Computed values

Compound, Method, Remark, Valence offset (film less substrate) [eV], Conduction offset (film less substrate) [eV]
monoclinic Al2O3(100) on orthorhombic CaSnO3(010), r2SCAN+rVV10 with HSE06 band edges, -, -0.107, 2.32
orthorhombic CaTiO3(010) on tetragonal BaSrTi2O6(110) [perovskite (100)], r2SCAN+rVV10 with HSE06 band edges, -, -0.382, 0.239
trigonal Te(10-10) on orthorhombic Ag2BaSnSe4(001), r2SCAN+rVV10 with HSE06 band edges, -, 0.0338, -0.427
rhombohedral Th3N4(0001) on orthorhombic TlF3(101), r2SCAN+rVV10 with HSE06 band edges, -, 3.90, 2.90
tetragonal CuInSe2(110) on cubic BP(110), r2SCAN+rVV10 with HSE06 band edges, -, -0.124, -1.33
P213 ZrOS(110) on F-43m InP(110), r2SCAN+rVV10 with HSE06 band edges, -, -1.65, 0.455
hexagonal MoSe2(0001) on rhombohedral Bi2Te2Se(0001), r2SCAN+rVV10 with HSE06 band edges, -, 0.0992, 1.20
tetragonal ScVO4(110) on tetragonal TeO2(101), r2SCAN+rVV10 with HSE06 band edges, -, -1.55, -1.53
tetragonal XeF2(101) on trigonal SiO2(10-10), r2SCAN+rVV10 with HSE06 band edges, -, 1.64, -2.34
Fm-3m NaCl(100) on P42/nmc ZrO2(001), r2SCAN+rVV10 with HSE06 band edges, -, 0.895, 1.89
I4/mmm Sr2ZnN2(001) on Fd-3m Si(100), r2SCAN+rVV10 with HSE06 band edges, -, -0.141, 0.364
cubic ScNiBi(110) on monoclinic SrBiO3(10-1), r2SCAN+rVV10 with HSE06 band edges, -, 0.876, -0.00998
"cubic Rb3AuO(100) on cubic Rb2O(100), fit 2", r2SCAN+rVV10 with HSE06 band edges, -, 0.107, -1.67
F-43m DyNiSb(110) on Fm-3m KBr(100), r2SCAN+rVV10 with HSE06 band edges, 4f levels left out, 4.55, -0.539
orthorhombic Cu3AsS4(010) on rhombohedral GaGeTe(0001), r2SCAN+rVV10 with HSE06 band edges, -, -0.818, -0.653
rhombohedral GeTe(11-20) on rhombohedral RbErS2(10-14), r2SCAN+rVV10 with HSE06 band edges, 4f levels left out, 1.71, -0.750